First-principles data

Formula; System; Method; Remark; Result
rutile TiO2 with 1 Bi for Ti and 1 F for O in 16 formula units; lowest arrangement found, stress-free, space group Fmm2; r²SCAN+rVV10; "not checked against measurements; the rutile cell can't hold a distortion that may lower it"; "share of O in the valence band edge 0.56; share of Bi in the valence band edge 0.24; share of Ti in the valence band edge 0.20; share of Ti in the conduction band edge 0.96"
perovskite SrZrO3/BaZrO3 (111) superlattice; 3/1 cation-layer period, stress-free, P21 symmetry; r²SCAN+rVV10; not checked against measurements; "share of O in the valence band edge 0.96; share of Zr in the conduction band edge 0.86; share of O in the conduction band edge 0.07; share of Sr in the conduction band edge 0.06"
In/Mo co-substituted anatase TiO2 with 2 In and 1 Mo on the Ti sublattice per 16 f.u.; most stable of the configurations tested, unstressed, C2 space group; r²SCAN+rVV10; not checked against measurements; "share of O in the valence band edge 0.96; share of Ti in the conduction band edge 0.98"
rutile-phase TiO2 doped substitutionally with 1 La in place of Ti and interstitially with 1 Li per 16 formula units; most stable of the configurations tested, unstressed, P1 space group; r²SCAN+rVV10; "not checked against measurements; the rutile cell is partly reconstructed; the rutile cell can't hold a distortion that may lower it"; "share of O in the valence band edge 0.98; share of Ti in the conduction band edge 0.94; share of O in the conduction band edge 0.06"